r²SCAN+rVV10 run on Ir(111) (clean surface), surface Ir atom (bonded to 9 Ir, and to Ti of the adsorbate; level with the adsorbate-free surface's top heavy atom) beside intact adsorbed TiI4, coverage 0.98 per nm² (remark: partly dissociated, with a bond stretched by over 18%; at best metastable, as a reacted form is lower) finished: minimum bond distance r_min(Ir–Ir) = 2.66 angstrom, max. Ir-Ir bond distance = 2.76 angstrom, surface–adsorbate Ir–Ti bond length = 2.30 angstrom